At the PBE0-D3(BJ) level, gaseous MgCp(SMe) shows a dipole moment of 2.30 D, an energy of the highest-lying occupied molecular orbital of -6.12 eV, a computed ΔE_HOMO-LUMO of 5.47 eV, a ZPE of 322.0 kJ mol⁻¹, a S°_298 of 406 J/(mol K) and a calculated harmonic wavenumber of the strongest IR absorption band of 806 cm-1.
At the RPBE ΔSCF on r²SCAN+rVV10 geometries level, a P atom (in Cl2P; bonded to 2 Cl, and to 2 Si of the surface) of reacted PCl3 (split into Cl2P (on Ni and Si) and Cl (on Si)) on clean NiSi(010) slab (Miller indices referred to the Pnma cell with b shortest) (at a coverage of 0.89/nm²) (remark: not checked against measurements; the thin slab distorts; the surface is metastable, as it has a lower form; other products may be lower) shows a ΔBE(P 2p3/2) vs. P bonded to 3 Cl in gas-phase PCl₃, after adding the work function Φ of the adsorbate-free surface of -3.99 eV.
According to r²SCAN + transition-state theory with r²SCAN vibrations, Pd₂Al₃ (space group No. 164) (stoichiometric compound) (remark: this method missed its lab check on diffusion in compounds; a lower path may exist) has an activation energy for net-transport (non-tracer) diffusion of whole formula units along the c axis at 300 °C of 3.51 eV, a log10 Dc of whole formula units (Dc in cm²/s, net transport along c, not tracer) at 100 °C of -46.9, a log10 Dc of whole formula units (Dc in cm²/s, net transport along c, not tracer) at 300 °C of -30.3, a log10 Dc of whole formula units (Dc in cm²/s, net transport along c, not tracer) at 400 °C of -25.8, a D0,c(formula unit), net transport, not tracer of 4 cm²/s and a c-axis activation volume for net diffusive transport of whole formula units (not tracer diffusion) of 0.95 atomic volumes.
According to HSE06 + Boltzmann transport with a constant relaxation time, Li₄La₃Ge₄ (space group No. 71) (r2SCAN-optimized geometry with lattice parameters a < b < c) (remark: the same calculation in r2SCAN missed its lab check on Hall coefficients for a constant mean free path; so anisotropic that a polycrystal's value can lie far from the mean) has an ordinary Hall coefficient for B ∥ a and ωcτ ≪ 1 at 295 K (RH < 0 for electrons) of -4.50 ×10⁻¹⁰ m³/C, an ordinary RH (B ∥ b, B → 0, 295 K) of 7.36 ×10⁻¹⁰ m³/C, a 295 K low-field ordinary Hall coefficient (B along c, electrons negative, holes positive) of 15.5 ×10⁻¹⁰ m³/C and a directional mean of the ordinary Hall coefficient for ωcτ ≪ 1 at 295 K (RH < 0 for electrons) of 6.13 ×10⁻¹⁰ m³/C.
According to LDA, wurtzite Al0.67Sc0.33N with Ca on 2.08% of the cation sites and Si on 2.08% of the cation sites (stress-free, one quasi-random Al30Sc16SiCaN48 cell, single domain) (remark: the same calculation in r2SCAN+rVV10 missed its lab check) has a piezoelectric modulus d33 of 31.9 pm/V, a piezoelectric modulus d31 of -11.5 pm/V, a piezoelectric modulus d15 of -2.9 pm/V and a thin-film piezoelectric coefficient d33,f along c, substrate-clamped of 14.90 pm/V.
According to PBEsol ΔSCF on r²SCAN+rVV10 geometries, a surface Ru atom (bonded to 9 Ru, and to 2 C and Cr of the adsorbate; 0.1 Å above the adsorbate-free surface's top heavy atom; one of 2 alike) beside reacted Cr(CO)6 (split into C4CrO4 (on Ru) and 2 × CO (on Ru)) on clean Ru(0001) surface (at a coverage of 0.99/nm²) (remark: its lab check passed, but had no case like this; other products may be lower) has a Ru 3d5/2 BE (vs. EF, one-point calibration to experiment) of 279.74 eV and a ΔEB(Ru 3d5/2) relative to the substrate line of -0.25 eV.
At the ωB97M-V/SMD//B3LYP-D4 level, the aqueous cleavage of the Si-N bond of Si(OH)3-N(SiH3)2 (a cluster model of silicon nitride) by water (3 further explicit waters, in pure water, associative path) (remark: this method missed its lab check) shows an electronic energy of the pre-reaction complex with respect to the separated reactants of -42.5 kJ mol⁻¹, an E_elec rel. to isolated reactants (TS1, Si-O formation, 2 × H transfer) of 29.8 kJ mol⁻¹, an electronic energy of formation of the first intermediate (adduct) from the isolated reactants of 25.8 kJ mol⁻¹, an electronic energy of the second saddle point (H transfer) relative to the separated-reactant asymptote of 39.8 kJ mol⁻¹, an E_elec rel. to isolated reactants (2nd intermediate, adduct) of -16.2 kJ mol⁻¹ and a relative electronic energy of TS3 (Si-N scission, separated reactants set to zero) of -14.3 kJ mol⁻¹.
At the r2SCAN level, an O atom (bonded to 3 In and 1 Zn; to 2 In and 1 Zn without the defect; 2.46 Å from the defect) at interstitial H (charge -1; as H on metal; nearest metals In at 1.9 Å, In at 2.0 Å, Ga at 2.8 Å, Ga at 3.0 Å and In at 3.1 Å) in amorphous In-Ga-Zn oxide (In:Ga:Zn = 10:1:1) (remark: not checked against measurements; a learned potential made the glass; usually not the lowest form at this charge; without the cell's charged background, about 0.2 eV higher per unit of positive charge; with the core hole its sign may differ) shows a ΔEB(O 1s, initial state) with respect to the pristine-film O average of -0.55 eV and a defect-induced initial-state shift in the O 1s binding energy of the same atom of -0.26 eV.
According to HSE06 on r²SCAN geometries, an O atom (bonded to 3 Ga and 1 Zn; 3.14 Å from the defect) at an O vacancy holding one H (charge +1; as H on metal; the missing O was bonded to 1 In and 3 Zn; nearest metals Zn at 1.9 Å, Zn at 1.9 Å, Zn at 2.3 Å, In at 2.4 Å and Ga at 3.6 Å) in melt-quenched amorphous InGaZnO₄ (quench rate 270 K/ps) (remark: such values missed their lab check; a learned potential made the glass) has a ¹⁷O quadrupole coupling constant (C_Q) of -3.07 MHz.
According to HSE06-D3(BJ)//r²SCAN+rVV10, the reaction SiH2Cl2(g) → SiH2Cl* + Cl* (dissociative adsorption; the two halves go to the two atoms of one dimer) at whichever two nearby dimer atoms give the lowest path (bare Si and bare Si) on 2×1-reconstructed clean Si(001) surface at −3.0% biaxial in-plane strain (lateral cell area of 2.22 nm²) (remark: not checked against measurements) has an E_ads before reaction (negative = bound) of -0.62 eV and an energy of the product relative to the separated reactants of -2.48 eV.
At the ωB97M-V//ωB97X-D3(BJ) level, the gas-phase reaction PbOCl⁻ → PbO⁻ + Cl (remark: not checked against measurements; unsure, as CCSD(T) disagrees) shows an energy change on dissociation at 0 K of 4.22 eV.
At the ωB97M-V/C-PCM//B3LYP-D4 level, the aqueous cleavage of the Si-O bond of Si(OH)3-OB(OH)3⁻ (a cluster model of borosilicate glass) by water (extra explicit H2O: 3, medium: pure water, mechanism: associative) (remark: this method missed its lab check; in ωB97M-V/SMD it lies below a neighboring minimum, so is no barrier from that side) shows a relative Gibbs energy of TS1 (Si-O bond forming and H transfer, 25 °C, separated reactants taken as zero) of 63.9 kJ mol⁻¹.
At the r²SCAN with a full core hole level, an O atom (neighbours Ga at 1.82 Å (which has 4 O), In at 2.11 Å (5 O), Zn at 2.18 Å (4 O), In at 2.22 Å (6 O); 1.58 Å from the defect) at an O vacancy (charge +2; the missing O was bonded to 1 In, 2 Ga and 1 Zn; nearest metals Zn at 2.0 Å, In at 2.1 Å, Ga at 2.2 Å, Ga at 2.3 Å and In at 3.7 Å) in amorphous 3:1:2 indium-gallium-zinc oxide (remark: such values missed their lab check; a learned potential made the glass; includes a lasting rearrangement of the glass) shows an O K-edge XANES onset shift (same atom, with defect minus without) of -0.32 eV and an O K-edge XAS spectral centroid relative to that of the same atom in the absence of the defect of -0.06 eV.
According to rev-vdW-DF2//r²SCAN+rVV10, the reaction C5H9O2* + H2O → tBuCOOH + OH* at a full inhibitor layer of pivalic acid (bound by tBuCOOH + NH2* → C5H9O2* + NH3; 3.4 per nm²) on a-Si₃N₄ slab terminated by NH₂ (4.3 nm⁻²) and NH (4.3 nm⁻²) (slab cell with a surface area of 1.16 nm²) (remark: r2SCAN+rVV10 missed its lab check on layers' densities and losses; its edge-sharing tetrahedra may be unusually reactive; one patch of a glass that a learned potential made; the slab has a lower form) has a final-state energy with products adsorbed, relative to reactants at infinite separation of -0.88 eV, a ΔE, separated reactants → separated products of 0.00 eV and a ΔE_des (gaseous product) of 0.88 eV.
According to ωB97M-V/C-PCM//B3LYP-D4, the aqueous cleavage of the Si-O bond of SiH2(OSiH3)-OSiH3 (a cluster model of hydrogen silsesquioxane) by water (helped by H3PO4) (3 added explicit waters, c(etchant) = 1 mol/L, along the associative path) (remark: this method missed its lab check; the change with temperature is unreliable) has a lg(k/s⁻¹) per bond from Eyring theory at 80 °C and c(etchant) = 1 mol/L of -1.8 and a lg(k/s⁻¹) per bond from Eyring theory at 160 °C and c(etchant) = 1 mol/L of -1.0.
At the rev-vdW-DF2 level, pseudomorphic W on Ir(111) (remark: the same calculation in r2SCAN+rVV10 missed its lab check on wetting) shows an incremental formation energy per atom of layer 1 vs. unstrained bulk metal (negative values indicate wetting) of 0.15 eV, a ΔEf (ML 2) per atom vs. unstrained bulk metal of 0.34 eV, a ΔEf (ML 3) per atom vs. unstrained bulk metal of 0.44 eV, a surface energy change Δγ at 1 ML, with the film metal referenced to its bulk of 0.37 J/m², an Eb per atom at 1 ML vs. free atoms (positive = bound) of 8.58 eV and a ΔE_bury per atom (first ML beneath one substrate layer) of -0.96 eV.
At the RPBE level, Ru at the Σ3 (112)[1-10] symmetric tilt grain boundary in bcc Mo (one solute atom per 0.73 nm²) (remark: the same calculation in r2SCAN missed its lab check) shows a segregation energy at the most stable site, relative to a substitutional site in bulk Mo (negative = favorable segregation) of -0.41 eV.
According to transition-state theory on CCSD(T)//PBE0-D3(BJ), the gas-phase reaction Si3H8 → Si(SiH3)2 + H2 (remark: not checked against measurements; the saddle lies below the separated products) has a log10(k∞/s⁻¹) at 200 °C of -9.1, a log10(k∞/s⁻¹) at 300 °C of -5.2 and a log10(k∞/s⁻¹) at 400 °C of -2.4.
At the ωB97M-V//r²SCAN+rVV10 level, the reaction [C8H18O3P]* + Ru(tmm)(CO)3 → [C8H18O3P]Ru(tmm)(CO)2* + CO (Ru(tmm)(CO)3 = tricarbonyl(trimethylenemethane)ruthenium) at a full inhibitor layer of octylphosphonic acid (bound by OctPO3H2 + OH* → PC8H18O3* + H2O; 0.7 per nm²) on SiOCH model surface of methylated a-SiO₂ (2.8 Si-CH₃/nm², 1.4 OH/nm²) (slab cell with a surface area of 1.45 nm²) (remark: not checked against measurements; one patch of a glass that a learned potential made; the separated products may be too high; the slab may have a lower form) shows a ΔE, separated reactants → separated products of 0.86 eV.
At the r2SCAN level, substitutional Al on an In site with added H near the amorphous HfO₂/amorphous In₂O₃ interface (0.3 Å deep in a-In₂O₃, measured from interface 1) (remark: one site in one model; not checked against measurements) shows a H binding energy with EF at the valence band edge of a-In₂O₃ (free-atom reference, positive = bound) of 4.60 eV, a binding energy Eb referenced to an isolated H atom, positive for a bound state, for the Fermi level at the middle of the amorphous In₂O₃ band gap of 4.03 eV and an Eb(H) at EF = EC of a-In₂O₃ (vs. free H atom, Eb > 0 means bound) of 3.47 eV.
According to HSE06 on r²SCAN+rVV10 geometries, polar orthorhombic Hf₀.₅Zr₀.₅O₂ with Ti substituting for 6.25% of the cations ((001) thin film, +3% epitaxial strain, one Hf₁₅Zr₁₅Ti₂O₆₄ SQS supercell, lowest unconstrained path found for ferroelectric switching of 32 f.u.) (remark: not checked against measurements; the path passes a structure below both polar states; its saddle is one of uniform reversal) has a polarization reversal barrier of 1.1 meV per formula unit.
At the rev-vdW-DF2 level, atomic N on the stepped Ir(211) surface (most favorable site, 1.4 N atoms nm⁻²) shows a height of N relative to the top atomic plane of the clean surface of 1.23 Å, a closest nitrogen–iridium contact distance of 1.85 Å and a Bader net atomic charge Q(N) of -0.63 e.
At the rev-vdW-DF2//r²SCAN+rVV10 level, the reaction O-H* + Ru(PhEt)(Et-chd) → O-Ru(PhEt)(Et-chd·H)* (Ru(PhEt)(Et-chd) = (1-ethyl-1,4-cyclohexadiene)(ethylbenzene)ruthenium) on amorphous WO3 with 4.1 OH per nm² (a model of tungsten's native oxide) (1.46 nm² cell) (remark: r2SCAN+rVV10 missed its lab check on barriers; a higher saddle may lie on the way; a lower path may exist; one patch of a glass that a learned potential made) shows an energy of the transition state with respect to the separated reactants of 0.30 eV.
According to ωB97X-D3(BJ), the gas-phase reaction MoO2Br2 + HOSiH2OSiH2OH → MoO2(OSiH2OSiH2OH)Br + HBr (second reactant: a molecular model of a pair of neighbouring silanols; surface modeled: silica) (remark: the new group bends back onto the metal, which a surface may not allow) has a Mo-O distance (new bond, first product) of 1.87 Å, a Mayer bond order of the first product's new molybdenum–oxygen bond of 0.84 and a Hirshfeld partial charge on the Mo atom of the first product of 0.92 e.